First-principles data

1. 4H-carborundum, phosphorus substitutional on carbon next to a vanadium substitutional on silicon, 4H polytype, q = +1, S = 1/2, kk configuration on C and Si sites, near-Cs symmetry: PBEsol on HSE06 geometries net spin on all the C atoms 0.07 electrons, net spin on all the P atoms 0.01 electrons, net spin on all the Si atoms 0.10 electrons, net spin on all the V atoms 0.82 electrons